formula	space group	case	theory	remark	result
ordered CdTe0.2S0.8	I-4m2	-	HSE06	-	HSE06 hole complexity factor 1.8; smallest eigenvalue of the HSE06 hole effective mass tensor 0.42 m_0; smallest HSE06 direct gap between the top two valence bands near the band edge 0.35 eV; assured HSE06 complexity factor for holes 1.7; assured m*_DOS,h (HSE06) 0.90 m_0
yttrium hafnium nitride (Y2HfN3)	Immm	Cl interstitial (Cl_i)	r²SCAN	with one N atom pushed out of its site, sensitive to the k-mesh, with the framework broken	binding energy (BE) of one additional Cl atom -4.47 eV
V6NiGa intermetallic	Pm-3	-	r²SCAN	-	formation energy -0.2 eV atom⁻¹
YMgAl intermetallic	P-62m	(21-31) facet	r²SCAN	-	specific surface energy 1.3 J m-2
clinopyroxene CaGe2O6Zn	C2/c	face: (0 1 0)	a search for surface states (r2SCAN)	-	calculated total extent of surface states into the band gap 0.17 eV; calculated extent of occupied surface states into the band gap 0.17 eV; calculated extent of unoccupied surface states into the band gap 0.00 eV
BiSbTe3	R3m	(0001) surface	HSE06, as a correction to r2SCAN+rVV10	-	IP (HSE06) 4.56 eV; depth of the HSE06 conduction band edge below the vacuum level at the most stable surface 4.15 eV
pyrochlore Hf2O7Y2	-	-	r²SCAN	-	total magnetic moment per atom 0.0 μB per atom
Sr3LaCo2O8	Amm2	interstitial O	r2SCAN+U	-	binding energy (BE) of one additional O atom -0.38 eV; partial atomic volume of a single added O atom 11.3 Å³; change in total cell magnetisation on addition of one oxygen atom 0.00 Bohr magnetons; magnitude of the volume change on inserting one O atom 11.35 Å³
MgGa5 intermetallic	P6/mmm	(11-20) facet	r2SCAN+rVV10	perhaps lowered by a distortion	specific surface energy 0.4 J m-2
pyrochlore Lu2O7Sn2	-	-	r²SCAN	-	D_calc 8.50 g/cc; E_hull (compound itself excluded from the hull) -18 meV atom⁻¹; cohesive energy (E_coh) 5.98 eV atom⁻¹
calcium zinc oxide (Ca4ZnO5)	R-3m	-	r2SCAN+rVV10	-	formation energy -2.9 eV atom⁻¹
KCd2Ge2	I4/mmm	-	r²SCAN	-	bulk elastic modulus 45 GPa
YZn3Ga	I4mm	-	r2SCAN+rVV10	-	mean atomic volume 18 Å³/atom
TiTa6Re5 intermetallic	Cmmm	-	r2SCAN+rVV10	-	E_surf for the lowest-energy termination of the most easily formed face 2.89 J m-2; Φ (lowest-energy face, lowest-energy termination) 4.54 eV
gallium arsenide (GaAs)	-	-	optB86b-vdW	-	total magnetic moment per atom 0.0 μB per atom
GaPSZn	R3m	-	QSGW	-	calculated energy gap 3.4 eV